First-principles data

| crystal | symmetry | system | functional | calculated Eg [eV] |
|---|---|---|---|---|
| (100) Nb2Fe surface | I4/mmm | d_slab = 6.2 Å | hybrid DFT (HSE06) | 0.00 |
| Cu3AgCd2I8 | C2 | - | DFT (r2SCAN) | 1.72 |
| MgY2Rh3 | P-3m1 | - | DFT (r2SCAN) | 0.00 |
| SrO2 | I4/mmm | - | hybrid DFT (HSE06) | 4.59 |